Calculations on the (101) surface of Sr5Cu2O8 (I4/mmm) (ending in half a plane of O over 2 Sr) with r2SCAN meta-GGA yield a shift of the outer O atoms toward the vacuum, relative to the slab midplane of -0.22 angstrom.
Calculations on the (101) surface of Rb7Au5O2 (Immm) (ending in Au over 2 Rb, from the bulk band edges) with r2SCAN meta-GGA yield a valence band maximum below the vacuum level of 3.2 eV.
With r2SCAN meta-GGA, we obtain for the Ir2CeSi2(001) surface (I4/mmm, no. 139) (terminated by half a plane of Ce over Si) an electron work function of 2.5 eV.
With r2SCAN meta-GGA, we obtain for the CoFe6Si(101) surface (P4/mmm, no. 123) (terminated by half a plane of Fe over 2 Fe and CoSi) a specific surface energy of 2.6 J/m^2.
With HSE06 hybrid DFT, we obtain for the BaCa6O17P4(01-12) surface (R-3m, no. 166) (terminated by half a plane of BaO over 2 O, from the bulk band edges) a valence band maximum below the vacuum level of 5.7 eV.
With r2SCAN+rVV10, we obtain for CuIrBa2 (R3m, no. 160) an atomic volume of 34 Å^3/atom.
With r2SCAN+U, we obtain for the NiP4O11(100) surface (P21/c, no. 14) (terminated by O over P) a calculated surface band gap of 4.05 eV.
Calculations on the (021) surface of MnSc2TeO8 (Cmmm) (ending in half a plane of TeO2 over O) with r2SCAN+U yield a calculated surface band gap of 0.61 eV.
Calculations on C_{Si}–O_{i} in zinc-blende Si0.5Ge0.5 (ordered alloy structure) with HSE06 hybrid DFT (remark: C_Si–O_i(0) can rearrange into a lower defect) yield a spin magnetic moment in the 0 charge state of 0 μB.
Calculations on the I_{Se} defect in Rb4Th2P6Se18 (P-1, no. 2) (2i position, fractional coordinates 0.27, 0.03, 0.98) with r2SCAN+rVV10 with HSE06 band edges (remark: further charges may be stable) yield a PL band width W(300 K) for hole capture by the -1 state of 0.39 eV.
Calculations on the WBaS4(001) surface (P21/c, no. 14) (terminated by S over S and S) with r2SCAN+rVV10 yield a calculated surface band gap of 2.01 eV.
Calculations on the Cl_{O} defect in Sc4Ba3O9 (R-3m, no. 166) (site multiplicity 18, Wyckoff letter h, frac. coords 0.16 0.84 0.78) with r2SCAN with HSE06 band edges (remark: further charges may be stable) yield an unpaired-electron count n_unp at a net charge of +1 of 0.00 and an unpaired-electron count n_unp at a net charge of 0 of 1.